AlBN2 [P3m1], -1% biaxial strain in the (0001) plane | DFT-PBEsol | lowest Γ-point phonon frequency excluding acoustic modes (imaginary reported as negative): 300.6 cm⁻¹ | average lattice thermal conductivity at 300 K: 50.84 W/(m K) | κ_lat ⊥ c at 300 K: 46.85 W/(m K) | lattice thermal conductivity parallel to c (300 K): 58.82 W/(m K) | average κL at 300 K (isotopically pure): 51.53 W/(m K)
MoAlB4 [P6/mmm], -2.4% uniaxial strain along [1-100], other dimensions held | DFT-HSE06 | lowest Γ-point phonon frequency excluding acoustic modes (imaginary reported as negative): 142.4 cm⁻¹
Al2As3B [P3m1, No. 156], +1% uniaxial strain along [0001], other dimensions held | DFT-r2SCAN | strain energy per atom: 1.254 meV atom⁻¹ | uniaxial stress (tension positive): 2.003 GPa
Ga2InSb3 [I-4m2, No. 119], at 3 GPa | DFT-HSE06 | calculated energy gap: 0.85 eV
Bi3ClO4 [P4/mmm, No. 123] | DFT-r2SCAN | static k value: 38.2
Ag4InSn [P4/mmm, No. 123] | PET-OMat-S (machine-learned potential) | V/N: 20.2 Å³/atom
YRh2B2 [Fddd], on the lattice of CaRh2B2 | DFT-r2SCAN | nearest-neighbor distance averaged over all atoms: 2.227 Å | Y-site bond length averaged over the 18 nearest neighbours: 3.163 Å
Y4S3O4 [Amm2] | r²SCAN+D3(BJ) | V/N: 16.7 Å³/atom